Calculated properties

Pa2CuAu3 (space group Imm2, #44) by r2SCAN => density 15.40 g/cm³, energy above competing phases 4 meV/atom, cohesive energy 4.96 eV/atom, states at Fermi level 0.37 per eV per atom
SnCN2 (space group Cm) by r2SCAN+rVV10 => density 3.60 g/cm³, cohesive energy 5.00 eV/atom
KBaScMoO6 (space group P6_3mc, #186) by r2SCAN => density 4.75 g/cm³, energy above competing phases 109 meV/atom, cohesive energy 5.76 eV/atom
Li4Mg2HfZr3N8 (space group R-3m) by r2SCAN => density 5.55 g/cm³, energy above competing phases 11 meV/atom, cohesive energy 5.42 eV/atom